First-principles data

Compound; Symmetry; System; Method; Remark; Result
the reaction C2H5* → CH3* + CH2* on Ni/Si-terminated NiSi(010) (axes b < a < c); -; -; optB88-vdW//rev-vdW-DF2; not checked against measurements; ΔE of reaction with adsorbates at infinite separation -0.39 eV
reactant complex of the gas-phase oxygen transfer CuCl + N2O → CuOCl + N2; -; multiplicity = 1; r2SCAN-D4//ωB97X-D3(BJ); not checked against measurements; ΔH_298 with respect to the isolated reactants -129.0 kJ/mol
Ti(C5H5)Cl3 in the solid state; -; molecular crystal in the P21/m structure, primitive cell of 2 formula units; rev-vdW-DF2; "this method missed its lab check on differences between like compounds; this functional's sublimation energies depend on the pseudopotentials"; "static sublimation energy without vibrational contributions 89.2 kJ/mol; enthalpy of sublimation at 298 K 83.6 kJ/mol; E(unrelaxed isolated molecule) − E(crystal per molecule) 90.3 kJ/mol; conformational energy change from the in-crystal to the relaxed gas-phase geometry -1.1 kJ/mol"
transition state for formation of W(SiHCl2)Cl4 and HCl from WCl5 and SiH2Cl2 by homogeneous vapor-phase silylation; -; doublet PES; ωB97X-D3(BJ); -; α minus β electron population on the first reactant's atoms 0.96
ZnInGaO4 (indium gallium zinc oxide); #160; Er at the In position, ordered host, 1×10²⁰ defects per cm³ in charge state 0; r2SCAN + T-matrix and Boltzmann transport; "this method missed its lab check; the real, disordered material conducts heat much less well"; "mean defect-induced phonon scattering rate at 0.5 THz 0.0046 ns⁻¹; mean defect-induced phonon scattering rate at 1 THz 0.080 ns⁻¹; mean defect-induced phonon scattering rate at 1.5 THz 0.86 ns⁻¹; mean defect-induced phonon scattering rate at 2 THz 38 ns⁻¹; mean defect-induced phonon scattering rate at 3 THz 22 ns⁻¹; mean defect-induced phonon scattering rate at 4 THz 37 ns⁻¹"
gas-phase reaction Al(CH3CH(CH3)O)(CH3)2 + cyclo[NHSiH2NHSiH2] → Al(cyclo[NSiH2NHSiH2])(CH3CH(CH3)O)(CH3) + CH4; -; "second reactant: a molecular model of a silazane ring of two Si; surface modeled: silicon nitride"; r2SCAN-D4//ωB97X-D3(BJ); "not checked against measurements; a structure keeps a stray imaginary mode"; enthalpy of reaction at 298 K -121.9 kJ/mol
Si(100)-(2×1), with one H on each dimer atom; -; Si2Cl6 adsorbed, 1.18 nm² cell; HSE06-D3(BJ)//r2SCAN+rVV10; not checked against measurements; E_ads of the molecule (negative = bound) -0.70 eV
bare Ir(111); -; Si atom (bonded to 3 C and Cl) of intact adsorbed SiMe3Cl, coverage 0.98 per nm²; r2SCAN ΔSCF on r2SCAN+rVV10 geometries; "its lab check passed, but had no case like this; at best metastable, as a reacted form is lower"; binding energy of the Si 2p3/2 photoemission line (zero at the Fermi level, calibrated using one measured line) 100.98 eV
α-cristobalite SiO2(101) with 4.9 single silanols per nm²; -; "reaction O-InMe2* + NH2 → O-InMe(CH2)* + NH3 (hydrogen abstraction by a radical; following O-H* + InMe3 → O-InMe2* + CH4; the grafted In is bonded to one O and one OH of the surface), 1.63 nm² cell"; r2SCAN+rVV10; -; "slab HOMO energy vs. vacuum before reaction -6.59 eV; lowest unoccupied eigenvalue of the slab prior to the step (E_vac = 0) -1.41 eV; out-of-plane dipole moment change per cell from the starting surface to the transition state (outward positive) -0.11 e Å"
fluorine-passivated α-Al2O3(0001) with 15.3 fluorine atoms per nm²; -; "ligand transfer F* + SiCl4 → Cl* + SiFCl3, which hands Cl to a top Al atom (originally bonded to 3 O and 3 F; already with 1 Cl in place of as many F), 1.37 nm² slab cell"; RPBE//r2SCAN+rVV10; not checked against measurements; "E_ads before reaction (negative = bound) 0.19 eV; net reaction energy including product desorption, relative to the separated reactants, for the lowest-energy surface form found 1.03 eV"
initially bare CoSi2(111), ending in a Si-Co-Si trilayer, after adsorbing 8.2 H per nm²; -; 1.10 nm² slab cell; r2SCAN+rVV10; -; "φ 4.33 eV; ΔΦ relative to the unmodified surface -1.01 eV"
amorphous SiBCN with 8% H (modelled as Si28B24N54C8H10); -; reaction Si-C + NH3 → Si-NH2 + H-C of one molecule with one Si-C bond, at one 1.81 Å bond picked as typical, with the attacked Si bonded to 2 N and 2 C, and the leaving C to 2 B and 2 Si at angles of 81°, 104° and 132° to the bond; r2SCAN+rVV10; "this method missed its lab check on reaction energies; the glass is a bond-switching model; other bonds change too; this glass's gap and easiest reactions may be those of defects; the attacked bond doesn't fully break"; reaction energy ΔE referenced to the isolated molecule and the bare glass, negative if favorable 2.89 eV
clean GaN(11-20); -; "reaction Al(CH3)3(g) → Al(CH3)2* + CH3* (dissociative adsorption; Al(CH3)2 goes to the N atom and CH3 to the Ga atom) at two bonded surface atoms (bare Ga and bare N), 1.14 nm² cell"; HSE06-D3(BJ)//r2SCAN+rVV10; not checked against measurements; "E_ads before reaction (negative = bound) -2.89 eV; ΔE_rxn from the separated reactants to the product, at the most favourable site found -2.63 eV"
clean platinum (111) surface; -; "reaction RuCp2 → C10H9Ru* + H* (by C-H scission; RuCp2 = bis(cyclopentadienyl)ruthenium), 1.07 nm² periodic slab, gas held at 10 Pa"; transition-state theory on r2SCAN+rVV10; "this method missed its lab check on sticking probabilities; a higher saddle may lie on the way; its electronic state is in doubt; with estimated vibrations"; "log10 of the back-reaction rate constant in s⁻¹ at 250 °C 8.0; log10 γ (γ = reaction probability per collision) at 250 °C 0.0"
monoclinic (P21/c) Hf0.5Zr0.5O2 with La on 6.25% and Ti on 3.12% of cation sites and compensating vacancies on 1.56% of O sites; -; no applied stress, one SQS realization with cell contents Zr15Hf14La2TiO63; r2SCAN+rVV10; -; "⟨ε^S⟩, static relative permittivity 19.6; smallest eigenvalue of the static εr tensor at zero strain change 16.5; middle principal static relative permittivity at fixed strain 20.2; highest principal static k value at fixed strain 21.9"
amorphous Si3N4 film surface with NH2 and NH site densities of 4.3 and 4.3 nm⁻², respectively; -; inhibitor layer of butanal (bound by butanal → C4H8O*, opening a bond of the surface), in-plane cell area 1.16 nm²; rev-vdW-DF2//r2SCAN+rVV10; "r2SCAN+rVV10 missed its lab check on layers' densities and losses; one more molecule would fit; one patch of a glass that a learned potential made; the slab has a lower form; this layer may not form"; "differential adsorption reaction energy per molecule, 0 → 0.9 molecules/nm² (negative = exothermic) -1.47 eV; differential adsorption reaction energy per molecule, 0.9 → 1.7 molecules/nm² (negative = exothermic) -0.89 eV"
clean molybdenum (110) surface; -; "reaction [C5H7O2]* + MoCl5 → Cl* + [C5H7O2]MoCl4* at a full inhibitor layer of acetylacetone (enol) (bound by Hacac → C5H7O2* + ½ H2; 3.3 per nm²), 1.54 nm² periodic slab, gas held at 10 Pa"; transition-state theory on r2SCAN+rVV10; "not checked against measurements; each molecule is taken to wait as the bound ion; from a constrained structure, not a true saddle; with estimated vibrations"; log10 of the back-reaction rate constant in s⁻¹ at 400 °C 5.0
scission of Pt(CH3)2(CO)2* into Pt(CH2)(CH3)(CO)2* and H* on the (011) face of PtSi terminated by Si (axes b < a < c); -; -; r2SCAN+rVV10//rev-vdW-DF2; "the same calculation in rev-vdW-DF2 missed its lab check; the barrier may be too low, as DFT didn't follow the whole path; it probably has a faster way to split"; "ETS − EIS, with the adsorbed reactant as initial state 0.60 eV; transition-state energy referenced to the vapor-phase reactant -1.03 eV"
reaction Ni(EtCp)2* → Ni(EtCp)* + (EtCp)* on Ni-terminated δ-Ni2Si(100) (axes b < a < c); -; -; optB88-vdW//rev-vdW-DF2; "the same calculation in rev-vdW-DF2 missed its lab check; the path may rise further; only an estimate, as no saddle converged"; "ETS − EIS, with the adsorbed reactant as initial state 0.83 eV; transition-state energy referenced to the vapor-phase reactant -1.27 eV"
rhombohedral lithium niobate; #161; Ru at the Li position; r2SCAN with HSE06 band edges; "less sure for a partly filled d or f shell; an unsure finite-size correction; a charge may not be stable; the host's gap is unsure"; "(+5/+4) CTL above the VBM 0.90 eV; (+5/+4) CTL below the CBM 4.13 eV"
reaction Al(EtCp)Cl* → Al(EtCp)* + Cl* on Al/Ni-terminated NiAl(110); -; -; harmonic transition-state theory on rev-vdW-DF2; this method missed its lab check on barriers; "200 °C forward rate constant, log10(k/s⁻¹) 10.9; 300 °C forward rate constant, log10(k/s⁻¹) 11.1; 400 °C forward rate constant, log10(k/s⁻¹) 11.3; log10 of the reverse rate constant in s⁻¹ at 300 °C, per site at unit coverages 11.8"
clean cobalt (0001) surface; -; 3-hexyne adsorbed, in-plane cell area 0.84 nm²; transition-state theory on rev-vdW-DF2//r2SCAN+rVV10; this method missed its lab check on desorption; "molecular desorption activation energy from the local Arrhenius slope at 250 °C 2.87 eV; 150 °C rate constant for desorption as the intact molecule, as log10(k/s⁻¹) -15.4; 250 °C rate constant for desorption as the intact molecule, as log10(k/s⁻¹) -8.9; 350 °C rate constant for desorption as the intact molecule, as log10(k/s⁻¹) -4.4; 450 °C rate constant for desorption as the intact molecule, as log10(k/s⁻¹) -1.3"
180° ferroelectric domain wall lying in the (21-30) plane of wurtzite ZnO; -; IDB* inversion domain boundary, kinks every 2½ unit cells, wall step by motion of these kinks, biaxial strain of +1% normal to the c axis; HSE06 on r2SCAN+rVV10 geometries; "not checked against measurements; small changes of the gap are unreliable"; "calculated energy band gap (of a single domain, on the supercell's k-mesh) 2.52 eV; calculated energy band gap (with the walls, on the supercell's k-mesh) 2.53 eV; VBM shift relative to a single domain 0.02 eV; conduction band edge energy referenced to the single-domain conduction band edge 0.02 eV"
the gas-phase ligand exchange Si(CH3)3(N(CH3)2) + Al(CH3)3 → Si(CH3)4 + Al(N(CH3)2)(CH3)2; -; -; transition-state theory with Eckart tunneling on ωB97M-V//ωB97X-D3(BJ); not checked against measurements; "common logarithm of the limiting high-pressure reaction probability per collision at 100 °C -17.3; common logarithm of the limiting high-pressure reaction probability per collision at 200 °C -15.3; common logarithm of the limiting high-pressure reaction probability per collision at 300 °C -14.0; common logarithm of the limiting high-pressure reaction probability per collision at 400 °C -13.0"